Calculated properties

We ran PBE0-D3(BJ)//ωB97X-D3(BJ) on dissociative electron ionisation of an isolated SiF$_2$Cl molecule into SiF$_2$⁺, atomic chlorine and 2 outgoing electrons (remark: not checked against measurements) and found that its E$_{th}$ (thermochemical, 0 K) is 13.41 eV.